Calculated properties

We ran DFT-HSE06 on LiLu2SbO6 [P1, triclinic] and found that its calculated band gap E_g is 5.2 eV. We ran DFT-PBE on Cu3Au-type MgPt3 and found that its net spin moment is 0.0 Bohr magnetons per atom. We ran DFT-r2SCAN on Ca4N3 [I-43d, cubic] and found that its heat of formation is -0.8 eV/atom. We ran DFT-PBE on V3OS [Cmcm, orthorhombic] and found that its mean atomic volume is 11 Å³ per atom. We ran optB86b-vdW on Bi2OS2 [P4/nmm, tetragonal] and found that its mean atomic volume is 22 Å³ per atom. When CaCuP [P63/mmc, hexagonal] is calculated with DFT-HSE06, the ρ_calc is 3.99 g/cc. We ran PET-MAD corrected by r²SCAN, by classical dynamics at 300 K on KPaO3 [Pm-3m, cubic] (temperature: 1200) and found that its α_L(300 K) from MD with a DFT-corrected MLIP is 6.3 10⁻⁶/K. When zircon-type TmCrO4 is calculated with r²SCAN+U, the Li insertion capacity is 46 mAh/g and the average Li intercalation voltage is 2.47 V.